Computed values

According to DD-r2SCANH with spin-orbit coupling, half-Heusler PtScSb [#216] has a theoretical band gap of 0.89 eV.